Calculated properties

With PBE0, we obtain for KMgZnBO3Br2 (R3) a computed band-gap energy of 6.27 eV.
Calculations on VNi8 (I4/mmm) with r²SCAN yield a volumetric mass density of 9.030 g/cm3, an avg. NN distance rNN of 2.457 Å, a lattice parameter along the a axis of 7.412 Å, a c-axis lattice parameter of 3.484 Å and a mean distance between the vanadium site and the 12 closest atoms of 2.459 Å.
With HSE06, we obtain for BaCaCu2Zn2 (P-3m1) a computed band-gap energy of 0.00 eV.
With HSE06, we obtain for Y2Ir2Cu (Immm) (-4.5% uniaxial deformation along [010]) a lowest optical-branch frequency at the BZ center (negative for an imaginary mode) of 89.69 cm^-1.